With rev-vdW-DF2, we obtain for NH3* + F* → NH2* + HF* on Mo(321) predosed to 10.8 F per nm² (supercell area of 1.11 nm²) (remark: not checked against measurements) an energy change of the surface reaction, each species adsorbed on its own of 0.55 eV. With rev-vdW-DF2, we obtain for the elementary step CH2CHCHCH* + * → CH2CHCCH* + H* on Ir(100) (remark: not checked against measurements) an energy change of the surface reaction, each species adsorbed on its own of -0.34 eV. Calculations on the reaction Hf(N(CH3)2)4* → Hf(N(CH3)2)3* + N(CH3)2* on Si-terminated HfSi(210) (axes b < c < a) with r2SCAN+rVV10//rev-vdW-DF2 (remark: this method puts whole depositions too far uphill) yield an energy change of the surface reaction, each species adsorbed on its own of -0.40 eV. With RPBE//rev-vdW-DF2, we obtain for ring-opening of surface-bound cyclo[CCHCHCHCHCH] into CHCHCHCHCHC* on the aluminum/ruthenium-terminated (110) facet of RuAl (remark: not checked against measurements) an energy change of the surface reaction, each species adsorbed on its own of -0.17 eV.